Simulation summary

We ran r²SCAN on interstitial H in amorphous In-Sn-Zn oxide (In:Sn:Zn = 3:1:2) (145-atom sample no. 2) (remark: a learned potential made the glass; the activation energy is too high, to judge by measurements on In-Ga-Zn oxides) and found that its percolation barrier for migration, referenced to the deepest site, charge +1 is 1.05 eV.

When interstitial H in amorphous InGaZnO4 (cooled at 270 K/ps) (168-atom sample no. 5) is calculated with HISS (remark: a learned potential made the glass; the activation energy is too high, to judge by measurements), the percolation barrier for migration, referenced to the deepest site, charge +1 is 1.15 eV.

We ran r²SCAN on H interstitial in amorphous Sn-Zn-O (Sn:Zn = 1:1) (realization no. 6 of the 155-atom cell) (remark: a learned potential made the glass; the activation energy is too high, to judge by measurements on In-Ga-Zn oxides) and found that its percolation barrier for migration, referenced to the deepest site, charge +1 is 1.22 eV.

When interstitial H in a non-crystalline In-Ga-Zn mixed oxide (In:Ga:Zn = 3:1:1 by moles of metal) (realization no. 2 of the 168-atom cell) is calculated with HSE06 (remark: a learned potential made the glass; the activation energy is too high, to judge by measurements), the percolation barrier for migration, referenced to the deepest site, charge +1 is 1.30 eV.